First-principles data

* gas-phase ion-pair formation e⁻ + SiI(OMe) → Si(OMe)⁺ + I⁻ + e⁻: CCSD(T)//ωB97X-D3(BJ) (remark: not checked against measurements) thermochemical threshold energy at 0 K 6.35 eV
* first intermediate in the aqueous cleavage of the Si-N bond of Si(NHSiH3)(OH)2-NHSiH3 (a cluster model of silicon nitride) by F⁻, 3 further explicit waters, etchant at 1 mol/L, associative path; at this point: adduct: ωB97M-V/SMD//B3LYP-D4 Si-N Wiberg bond order (bond to the leaving group) 0.74, intrinsic atomic orbital charge on the central Si 1.81 e, intrinsic atomic orbital charge on the leaving N -1.18 e, Si-F Wiberg bond order (new bond) 0.42
* reaction MoO2Br2(g) + 2 H2(g) + 2/3 NH3(g) → Mo(s) + 1/3 N2(g) + 2 HBr(g) + 2 H2O(g): rev-vdW-DF2 (remark: this method missed its lab check, putting depositions too far uphill) electronic reaction energy 1.19 eV, reaction free energy with each gas at 1 bar (200 °C) 0.81 eV, reaction free energy with each gas at 1 bar (300 °C) 0.70 eV, reaction free energy with each gas at 1 bar (400 °C) 0.60 eV
* α-Al2O3 (space group R-3c), carbon at an interstitial site, charge 0, C1 symmetry, local vibrational mode: the highest of 2, mainly a stretch of O-C: DFT (r2SCAN) (remark: its lab check passed, but had no case like this) harmonic wavenumber 1380 cm-1, harmonic wavenumber (¹³C in place of ¹²C at the defect's C) 1350 cm-1, harmonic wavenumber (¹⁸O in place of ¹⁶O at an O 1.31 Å from the defect's C) 1346 cm-1
* atomic O on O-precovered Rh(111) (7.6 O/nm²), supercell area of 1.57 nm²: r²SCAN+rVV10//rev-vdW-DF2 (remark: the same calculation in rev-vdW-DF2 missed its lab check on clean surfaces; the search may have missed a lower arrangement of the layer; the slab's lower magnetic state isn't used; the clean surface's cell may differ in width) change in adsorption energy from the clean surface (positive if weaker) 0.82 eV
* porous carbon-doped oxide (SiCOH) with a methyl-to-silicon ratio of 2:3 (Si27C18O45H54 supercell), reaction Si-CH3 + H2 → Si-H + CH4 of one molecule with one Si-CH3 bond, one bond selected for low E_TS, r = 1.84 Å, θ(Si–C–X) = 109°/111°/112°, nearest neighbors of attacked Si: 3 O and 1 C, of leaving C: 3 H and 1 Si: r²SCAN on r²SCAN+rVV10 geometries (remark: not checked against measurements; the glass is a bond-switching model) energy of the molecule beside the bond before it reacts (relative to the free gas and the empty glass) -0.01 eV
* Si, substitutional nitrogen atom adjacent to a substitutional arsenic atom, charge 0, atom: Si with 1 N at 1.83 Å and 3 Si at 2.35 to 2.43 Å, 1.8 Å from the defect: r²SCAN ΔSCF (remark: such values missed their lab check; one k-point can split like atoms by about 0.3 eV; the frozen core may make Si's shifts 10 to 20% too large) core-level Si 2p binding-energy shift (relative to the perfect crystal) 0.93 eV, initial-state part of the Si 2p shift (relative to the perfect crystal) 0.84 eV, final-state (screening) part of the Si 2p shift (relative to the perfect crystal) 0.09 eV
* Si dangling bond (backed by one Ge, one O and one Si) with added O near the interface of HfO2/SiO2 on Si0.75Ge0.25(001) strained to Si, 0.6 Å from interface 1 into the Si0.75Ge0.25, whose upper (001) face abuts SiO2: HISS (remark: one site in one model; shallow levels aren't counted; a lower structure may be missing; the passivant also bonds to other atoms; the defect moves or rebonds away from this site) stable charge with the Fermi level at the VBM of Si0.75Ge0.25 1 e, stable charge with the Fermi level at the CBM of Si0.75Ge0.25 -1 e
* pristine TiN(100) against an amorphous SiO2 surface carrying 4.1 OH groups per nm², initial uptake of (benzene)(1,3-cyclohexadiene)ruthenium with no inhibitor, under 10 Pa of precursor: transition-state theory on rev-vdW-DF2//r²SCAN+rVV10 (no better than guessing on published processes) (remark: this method missed its lab check on sticking probabilities; first steps on ideal surfaces, not a film's selectivity; one patch of a glass that a learned potential made; the limits are for a further step that takes 1 s or no time; the slab has a lower form; this approach missed its lab check on selectivity; uptake on SiO2 may be too low; uptake on TiN(100) may be too high) lower limit of log10 of the uptake rate on TiN(100) over that on SiO2 (150 °C) 2.7, lower limit of log10 of the uptake rate on TiN(100) over that on SiO2 (250 °C) 3.2, lower limit of log10 of the uptake rate on TiN(100) over that on SiO2 (350 °C) 3.3, upper limit of log10 of the uptake rate on TiN(100) over that on SiO2 (150 °C) 6.0, upper limit of log10 of the uptake rate on TiN(100) over that on SiO2 (250 °C) 8.5, upper limit of log10 of the uptake rate on TiN(100) over that on SiO2 (350 °C) 10.0
* O vacancy in the near-interface region of a SiO2/Si3N4 heterostructure, a-SiO2 side, 1.5 Å from interface 1, site with 2 Si nearest neighbors: hybrid DFT (HSE06) (remark: one site in one model) net spin moment (charge state +2) 0.00 μB, shortest distance across the vacancy, Si-Si (charge state +2) 4.04 Å
* Au (space group Fm-3m), vacancy-mediated jump of one Ta solute atom into an adjacent vacant Au site, 2.92 Å hop along (0, 0.5, 0.5) in fractional coordinates: PBEsol + a wind-force scattering model (remark: the same calculation in r2SCAN missed its lab check; may depend on the cell's size) electron-wind coefficient K, the wind's effective charge times the resistivity (negative if pushed along the electron flow) (current along the jump) -617 μΩ cm
* pair of neutral Be and F atoms in vacuum, most stable electronic state found, E = 0 for the dissociated atoms: scalar-relativistic LDA (remark: not checked against measurements) interaction energy (0.6 Å apart) 66.96 eV, interaction energy (0.7 Å apart) 33.94 eV, interaction energy (0.8 Å apart) 14.73 eV, interaction energy (0.9 Å apart) 3.933 eV, interaction energy (1 Å apart) -1.967 eV, interaction energy (1.1 Å apart) -5.049 eV
* a-Si3N4 with 4.3 NH2/nm² and 4.3 NH/nm², tetrakis(ethylmethylamido)hafnium adsorbed on a full inhibitor layer of acetic acid (bound by AcOH + NH2* → C2H3O2* + NH3; 4.3 per nm²), less one molecule per cell,, surface cell area 1.16 nm²: r²SCAN+rVV10 (remark: crowded by its periodic images; one patch of a glass that a learned potential made; the slab has a lower form) shortest distance from the molecule's Hf to an inhibitor's O 2.36 Å, height of the precursor's Hf above the undisturbed layer's top heavy atom 1.8 Å, net Bader charge of the adsorbed molecule 0.02 e
* Si-terminated IrSi(011) with one Ir atom 3.5 Å below the surface replaced by C, shortest axis b, longest axis c, carbon relaxes out of the lattice site: BEEF-vdW on rescaled rev-vdW-DF2 geometries (remark: the same calculation in rev-vdW-DF2 missed its lab check on pure metals; a whole plane shifted sideways, so it may depend on the slab's size) substitution energy (C taken from gaseous CH4 minus 2 H2, Ir returned to solid Ir) 4.29 eV
* AlF overlayer on Ir(111), supercell area of 1.03 nm²: optB88-vdW//rev-vdW-DF2 (remark: not checked against measurements; lies above a mixture of thinner and denser layers in rev-vdW-DF2) mean adsorption energy per adsorbate (negative if bound) (5.8 per nm²) -3.52 eV, mean adsorption energy per adsorbate (negative if bound) (9.7 per nm²) -3.42 eV
* the reaction AlHI2* → AlHI* + I* on Al/Rh-terminated RhAl(110): harmonic transition-state theory on optB88-vdW//rev-vdW-DF2 (remark: the same calculation in rev-vdW-DF2 missed its lab check on barriers) log10 of the reaction probability per collision from the gas (300 °C) 0.0
* decomposition of chemisorbed or physisorbed C2H5 to surface-bound CH3CH and H on Si/Ti-terminated Ti5Si3(0001): rev-vdW-DF2 (remark: not checked against measurements; the program warned about an electronic state) reaction energy (each species adsorbed separately) -0.73 eV
* SiC (space group P6_3mc), Ni dopant on the Si sublattice at the C core of the 30° Shockley partial on the basal plane, 4H polytype, Burgers vector 1/3⟨1-100⟩, line along ⟨11-20⟩, glide plane (0001), core structure: glide set, with its core atoms paired along the line, one defect per 12.3 Å of line: HSE06 on r²SCAN geometries (remark: not checked against measurements) most stable charge state (at the core, Fermi level at mid-gap) -1 e, most stable charge state (in the bulk, Fermi level at mid-gap) -1 e, transition level above the bulk valence band (0/-1, at the core) 1.18 eV, transition level above the bulk valence band (+1/0, in the bulk) 0.40 eV, transition level above the bulk valence band (0/-1, in the bulk) 0.82 eV, transition level above the bulk valence band (-1/-2, in the bulk) 2.28 eV
* α-cristobalite SiO2(101) with 4.9 single silanols per nm², band of the skeletal bend at CH bonded to two C and Hf (the higher in wavenumber of 2 such; 2 modes per cell) at the reacting site after the step O-H* + Hf(MeCp)2Me(OMe) → O-Hf(MeCp)2(OMe)* + CH4, 1.6 nm² cell: r²SCAN+rVV10 (remark: the product may have lower forms) share of the named motion in the band 42 %
* OH-covered amorphous InGaZnO4 (6.9 nm⁻²), etch step *Ga + *OH + HF(g) + HF(g) → *Ga-F + HF(g) + H2O(g) (HF turning OH into H2O, with a second HF as the proton's relay, with its F going to Ga), 1.16 nm² supercell: r²SCAN+rVV10 (remark: not checked against measurements; one patch of a glass that a learned potential made; the product is barely a minimum; the surface is metastable, as it has a lower form) reaction energy (from the separated reactants to the adsorbed products, before desorption) -1.94 eV, desorption energy of both gaseous products 1.60 eV
* gaseous SiF3(O2CH), name: trifluoro(formato)silane: ωB97M-V without VV10//ωB97X-D3(BJ) (remark: not checked against measurements) mean static electronic polarizability 5.92 Å³
* gaseous MnMe(CO)4⁺, quartet, cation of: tetracarbonyl(methyl)manganese: ωB97X-D3(BJ) (remark: a ground state's spin is unsure) zero-point energy 1.803 eV
* bare ruthenium(0001), reaction RuO4 → RuO3* + O* at a full inhibitor layer of 3-hexyne (bound by hexyne → C6H9* + ½ H2; 3.2 per nm²), supercell area 1.57 nm², p_gas = 10 Pa: transition-state theory on r²SCAN+rVV10 (remark: not checked against measurements; from a constrained structure, not a true saddle; the top may be a constrained point on the way into the layer; with estimated vibrations) log10 of the reverse rate constant in s⁻¹ (250 °C) -14.9, log10 of the reaction probability per collision (250 °C) 0.0
* gas-phase dissociative electron attachment e⁻ + GeHEt3 → GeHEt2⁻ + C2H5: r²SCAN-D4//ωB97X-D3(BJ) (remark: not checked against measurements) thermochemical threshold energy at 0 K 1.66 eV